| compound | space group | system | method | remark | result |
|---|---|---|---|---|---|
| ordered Sn0.5Ge0.5Se0.5Te0.5 | Pm, no. 6 | +1.6% uniaxial strain along [010], other dimensions held | rev-vdW-DF2 | - | avg. NN distance r_NN 2.733 Å; shortest Te–neighbor distance in the first coordination shell 2.751 Å; d_max from Te to its first coordination shell 3.533 Å |
| ordered KGeCl1.5Br1.5 | P-4m2, no. 115 | on the lattice of Rb2Ge2Cl3Br3 | DFT-PBEsol | - | CBM effective mass 0.08 m_e |
| NbWS4 | Cm, no. 8 | +5.4% shear strain between [001] and [010] | PBE+D3(BJ) | - | avg. NN distance r_NN 2.407 Å; shortest S–neighbor distance in the first coordination shell 2.400 Å; d_max from S to its first coordination shell 2.465 Å |
| rubidium cadmium fluoride | Pm-3m, no. 221 | -2.25% biaxial strain in the (110) plane | DFT-PBE | doubtful | harmonic mean of the directional hole effective masses 0.974 m_e |
| iron(III) tantalate | P21/c, no. 14 | +2.4% uniaxial strain along [100], other dimensions held | DFT-PBE | - | total magnetic moment per atom 0.00 μB per atom |
| ordered GeTe0.75S0.25 | - | two-dimensional (2D) nanosheet, +0.8% biaxial strain in its plane | PBE0@PBE | - | calculated bandgap 2.02 eV |
| Ge5C | Imm2, no. 44 | - | DFT (LDA) | - | electronic DOS in a window of about ±0.2 eV centered on the Fermi energy 0.067 states/eV per atom |
| NaCuO | I4/mmm, no. 139 | +1.5% uniaxial strain along [100] | CHGNet 0.3.0+D3(BJ) (machine-learned potential) | - | strain energy 0.509 meV/atom; axial stress under uniaxial loading (tensile positive) 0.716 GPa |